{"compound": "fcc nickel", "experiment": "saturation moment per atom 0.62 μB (0 K)", "method": "r2SCAN", "net magnetic moment [μB/atom]": 0.74}